First-principles data

At the SOGGA level, monoclinic Fe₂Co₅ (C2/m) shows a magnetic moment per atom of 1.69 μB/atom.

At the HSE06 level, the (001) surface plane of orthorhombic MnFeB₃ (Cmcm) (10.3 Å film) shows a magnetic moment per atom of 1.02 μB/atom.

According to PBEsol, the (100) surface plane of CuAl2-type iron digermanide (5.8 Å film) has a magnetic moment per atom of 0.36 μB/atom.

According to PBEsol, Sr2CoCuP2 (P-6m2) (remark: doubtful) has a magnetic moment per atom of 0.03 μB/atom.

According to LDA, tetragonal VMn₂Zn (P4/mmm) (remark: doubtful) has a magnetic moment per atom of 0.68 μB/atom.

According to HSE06, the (100) surface of MnAg3S4 (I-42m) (5.6 Å film) has a magnetic moment per atom of 0.25 μB/atom.

At the HSE06 level, the (100) surface plane of tetragonal Fr₂MoOCl₅ (I4mm) (10.9 Å film) shows a magnetic moment per atom of 0.11 μB/atom.

According to r²SCAN, the (100) surface plane of triclinic CsVS₃ (P1̄) (10.3 Å film) has a magnetic moment per atom of 0.20 μB/atom.